Task: estimate the GLLB-SC result for rock-salt CaS (space group Fm$\bar{3}$m) (+2.4% strain along the [001] axis, no transverse cell relaxation) (remark: doubtful).
Answer: conduction-band effective mass 0.44 m_e